Within transition-state theory on ωB97M-V//r²SCAN+rVV10, bis(ethylcyclopentadienyl)ruthenium adsorbed on a full inhibitor layer of HCOOH (bound by HCOOH + NH2* → CHO2* + NH3; 4.3 per nm²) on amorphous Si3N4 surface with 4.3 NH2 nm⁻² and 4.3 NH nm⁻² (lateral cell area 1.16 nm², under 10 Pa of gas) (remark: not checked against measurements; one patch of a glass that a learned potential made; the slab has a lower form; with estimated vibrations) is found to have a log10(equilibrium coverage) of the molecularly adsorbed species at 250 °C, as a fraction of sites and with reactions neglected of -3.3.
Within HISS, lanthanum replacing hafnium (LaHf) in baddeleyite-type HfO2 (net spin moment: 3 μB for charge +2, 2 μB for charge +1) (remark: the same atoms are lower as another defect) is found to have an offset ΔQ of the potential energy curve minima for charge states +2 and +1 of 3.66 amu^½ Å and a maximum atomic displacement between charge states +2 and +1 of 0.16 Å.
Within transition-state theory on HSE06-D3(BJ)//r²SCAN+rVV10, the reaction O-H* + MoO2Cl2 → O-MoO2Cl* + HCl at a full inhibitor layer of butylphosphonic acid (bound by BuPO3H2 + OH* → PC4H10O3* + H2O; 5.4 per nm²) on a-Al2O3 (7.2 OH/nm²) (lateral cell area 1.11 nm², under 10 Pa of gas) (remark: not checked against measurements; from a constrained structure, not a true saddle; one patch of a glass that a learned potential made; the final products' energy is unknown; the reference layer relaxed to a lower form; the slab has a lower form; with estimated vibrations) is found to have a log10(r_net / s⁻¹) per site at 250 °C, competing reactions neglected of -51.3, a log10(r_net / s⁻¹) per site at 400 °C, competing reactions neglected of -39.9 and a log10(r_net / s⁻¹) per site at 550 °C, competing reactions neglected of -32.6.
H interstitial in amorphous In-Zn-O (In:Zn = 1:3) (averaged across sites) was studied in DD-PBE0 + transition-state theory with r²SCAN prefactors (remark: a learned potential made the glass; not checked against measurements), where its log10 of the proton hop rate (s⁻¹) to another O, lowest-barrier hop, charge state +1, 100 °C equals 5.6, its log10 of the proton hop rate (s⁻¹) to another O, lowest-barrier hop, charge state +1, 250 °C equals 7.7 and its log10 of the proton hop rate (s⁻¹) to another O, lowest-barrier hop, charge state +1, 400 °C equals 8.9.